| Crystal | Space group | Functional | Remark | Result |
|---|---|---|---|---|
| Cs2 Np1 O6 Tl3 | C2/m | DFT-r2SCAN | - | computed direct gap E_g^dir 1.08 eV; computed band gap including spin-orbit coupling 0.95 eV |
| K2 La1 S4 U1 | P2/m | DFT-HSE06 | - | computed direct gap E_g^dir 0.87 eV |
| Au1 Er1 O3 | P21/m | DFT-HSE06 | 4f levels left out | computed direct gap E_g^dir 2.72 eV; computed band gap including spin-orbit coupling 2.68 eV; computed direct band gap with SOC 2.78 eV |
| Br6 Ga1 Li1 U1 | P-31c | r²SCAN+U | - | computed direct gap E_g^dir 1.35 eV; computed band gap including spin-orbit coupling 1.30 eV |